Computed values

TiHfSi (space group P6̄2m, hexagonal), (101̄0) surface, 12.0 Å film by PBEsol => density of states within about 0.2 eV of the Fermi energy 0.898 states/eV per atom
In₇Y (space group Fm3̄m, cubic) by HSE06 => density of states within about 0.4 eV of the Fermi energy 0.425 states/eV per atom
PtPd3Au2 (space group P4/mmm), (110) surface, 11.9 Å film by r2SCAN => surface energy 1.57 J m-2
B20 FeSi, Ge on the Fe site (GeFe), 1 in 16 by r2SCAN (remark: doubtful: the moment doesn't fit the electron count, so bands are partly filled on this k-mesh) => total spin moment ms of the cell 10.66 μB, largest atomic spin magnetic moment 1.704 μB
Al₂NP (space group R3m, rhombohedral) by r2SCAN => ΔEf -0.83 eV/atom
ordered Nb₃Te₀.₅S₀.₅ (space group Pm3̄, cubic) by vdW-DF3-opt2 => ΔEf -0.19 eV/atom
LaW2Si2C (space group P4/mmm) by r2SCAN => a-axis length 4.228 Å, c lattice constant 5.494 Å
RhSbO₄ (space group I4₁md, tetragonal), (110) surface, 11.6 Å film by HISS+SOC => conduction band minimum below the vacuum level 5.11 eV